Calculated properties

an O vacancy with added F near the interface of Al2O3 on In-terminated InP(001), 0.1 Å into the amorphous Al2O3 from interface 1, the upper cation-terminated (001) face of InP against Al2O3 | TASK (remark: one site in one model; one charge is only metastable; includes a wider rearrangement of the stack; the same calculation in HSE06 missed its lab check) | energy of the 0/-1 transition level relative to the valence-band edge of InP: 2.04 eV